Calculated properties

Crystal; Case; Method; Remark; Net Ru growth per cycle (300 °C) [atoms/nm²]
thermal ALD of Ru on Ru(0001) from RuH2(PF3)4, then CH3CH(CH3)OH; doses: 10 Pa for 2 s then 100 Pa for 10 s, with 5 s purges; a mean-field microkinetic model on r²SCAN+rVV10//rev-vdW-DF2 (worse than guessing on published processes); "this model missed its lab check; no growth of Ru, with solid C favoured; that may be false, as this functional puts deposition too far uphill; the precursor alone deposits more if its residues can form a compound; a gap in growth may be false, as a full layer can jam in the model"; 0.00